Computed values

PBEsol ΔSCF on r2SCAN+rVV10 geometries predicts that a C atom (in C6H6N; bonded to H and 2 C, and to 2 Mo of the surface; one of 2 alike) of the adsorbed product of the step aniline → NHPh* + H* (aniline dissociates at a bond to H) on bare Mo(110) (coverage 0.89 per nm²) (remark: not checked against measurements; the product may have lower forms) has a ΔBE(C 1s) vs. C bonded to H and 2 C in C6H5NH2(g) (heavy-neighbor distances 1.39 and 1.40 Å, adsorbate-free surface work function added) of -0.53 eV.
HSE06 on r2SCAN geometries gives an O atom (bonded to 2 In and 1 Ga; 3.48 Å from the defect) at interstitial H (charge -1; as H on metal; nearest metals Ga at 1.5 Å, Zn at 2.3 Å, Ga at 2.5 Å, Ga at 2.9 Å and Zn at 3.0 Å) in amorphous InGaZnO4 (a-InGaZnO4) (remark: such values missed their lab check; a learned potential made the glass; the structure isn't a minimum in HSE06; usually not the lowest form at this charge) a ¹⁷O quadrupole coupling constant (C_Q) of 1.95 MHz.
RPBE ΔSCF on r2SCAN+rVV10 geometries predicts that a surface Ti atom (bonded to 5 Si, and to O of the adsorbate; level with the adsorbate-free surface's top heavy atom) beside reacted O2 (split into 2 × O (on Si and Ti)) on clean C54-TiSi2(001) (θ = 0.64 nm⁻²) (remark: its lab check passed, but had no case like this; the thin slab distorts; the surface is metastable, as it has a lower form; its calibration, in a metal, may not carry over; other products may be lower) has a Ti 2p3/2 BE (vs. EF, one-point calibration to experiment) of 454.33 eV.
DFT (LDA) gives polar orthorhombic ZrO2 (space group Pca2₁) ((111) thin film under 0% biaxial strain) (remark: not checked against measurements) a mean static dielectric constant at fixed strain of 24.5, a through-thickness static dielectric constant at fixed strain of 24.6, a ⟨ε∞⟩ of 5.50, a static relative permittivity εr along the long axis a at constant strain of 21.3, a low-frequency dielectric constant along [010], clamped cell of 26.8 and a static dielectric constant along the polar c axis at fixed strain of 25.5.
ωB97M-V//ωB97X-D3(BJ) gives the gas-phase dissociation AlBr3(py)⁺ → AlBr2(py) + Br⁺ (py: pyridine) (remark: not checked against measurements) a D(0 K) of 7.29 eV.
LAK on r2SCAN geometries gives an O atom (bonded to 2 In, 1 Ga and 1 Zn; 3.71 Å from the defect) at an O vacancy (charge 0; the missing O was bonded to 3 In and 1 Ga; nearest metals Ga at 1.4 Å, In at 1.8 Å, In at 2.3 Å, In at 2.9 Å and Ga at 3.7 Å) in amorphous oxide with a metal composition of In:Ga:Zn = 3:2:1 (remark: such values missed their lab check; a learned potential made the glass; the structure isn't a minimum in HSE06) a ¹⁷O quadrupole coupling constant (C_Q) of -2.45 MHz.
HSE06//r2SCAN+rVV10 gives the reaction NH2(surface) + 1/2 Cl2(g) → Cl(surface) + 1/2 N2(g) + H2(g) on AlN(0001) surface with 3/4 ML NH2 and 1/4 ML NH3 atop Al, after substitution of Cl for 6.0 NH2 per nm² (surface area of 1.00 nm² per cell) (remark: not checked against measurements; a rebuilt layer, which a real surface needn't reach; the polar slab has an unscreened field) a mean differential reaction energy over the range from zero to this coverage of -0.78 eV.
r2SCAN+rVV10 predicts that Mg on W(100) in pseudomorphic registry (2 atomic layers) (remark: the slab's magnetism may be an artefact) has an electronic work function (EWF) of 3.50 eV, a shortest adlayer–W(substrate) interatomic distance, first adlayer of 2.85 Å and a top-layer spin magnetic moment per atom (Hirshfeld, absolute value) of 0.00 μB.